At the r²SCAN+rVV10 level, a vacuum-separated HfO2 (001) slab containing 6 cation layers and constructed from the monoclinic structure (space group P21/c) (2×1 cell, bare, Al–F codoped (1 Al for Hf, 1 F for O) per 53 Å² cell, dopants in the outermost cation layer) (remark: this method missed its lab check; includes a lasting rearrangement of the host) shows a dopant site energy relative to the mid-film position (negative = more stable) of -1.999 eV per Al.